Computed values

Formula, Space group, Case, Theory, Result, lab value
ZnAlAsSe, "R3m, No. 160", -, "a calculation of effective masses (r²SCAN on HSE06's structure, without spin-orbit coupling)", "hole effective mass in the lightest direction 0.40 m0; mh* along the heaviest direction 1.65 m0; splitting between the top two valence bands at the VBM 0.00 eV; smallest vertical gap to the next band up among states near the conduction band edge 0.93 eV; minimum energy spacing between the highest and second-highest valence bands near the band edge 0.00 eV; direction-averaged effective mass of electrons or holes, whichever is heavier (r2SCAN) 0.53 m0", -
YMgCBr, "P-3m1, No. 164", "temperature: 300, bands: hse06, carriers: electrons, doping: 19", perturbation theory (r²SCAN), high-frequency dielectric constant ε∞ used in the AMSET calculation 6.4, -
InGa₂Se₃, "Cm, No. 8", "gap: HSE06, wavelength: 589, thickness: 500", "an independent-particle absorption spectrum with spin-orbit coupling (r²SCAN, with HSE06's shift)", calculated SOC-included offset of the absorption edge above Eg 0.00 eV; SOC-included refractive index at a wavelength of 589 nm 3.08; optical birefringence at λ = 589 nm with spin-orbit interaction 0.308, -
LiNbO3-type ZnTiO₃, "R3c, No. 161", -, DFT-HSE06, calculated minimum direct band gap 4.64 eV, ZnTiO3 (R-3): band gap = 3.1 eV
MgRh₃B₄, "P6₃/m, No. 176", -, DFT-r2SCAN, V/N 10.3 Å³ per atom, -
Rb₃BiS₄, "R3c, No. 161", -, DFT-r2SCAN, net magnetization 0.00 μB/atom, -
Ti₃Sn₄Ge₂F₂₄, "P2₁/c, No. 14", -, rev-vdW-DF2, V/N 14.9 Å³ per atom, -
NaAcO2, I41/amd, -, DFT-r2SCAN, volumetric mass density 6.41 g/cm³; energy above the lowest-energy combination of other phases -39 meV per atom; cohesive energy Ec 5.37 eV atom⁻¹, -
AgSn₅As₃P, "R3m, No. 160", -, DFT-r2SCAN, average 700–1350 nm optical absorption per particle volume for a small spherical nanoparticle in water 3.2 μm² per μm³; average 400–700 nm optical absorption per particle volume for a small spherical nanoparticle in water 7.7 μm² per μm³, -
ThOSe, "P4/nmm, No. 129", -, DFT-r2SCAN, net magnetization 0.00 μB/atom, -
LuHCl₂, "R3m, No. 160", -, DFT-HSE06, calculated minimum direct band gap 5.38 eV, -
MgTi3N4, Pm-3m, -, "r²SCAN, from the optical spectrum", free-carrier plasma energy 5.62 eV, -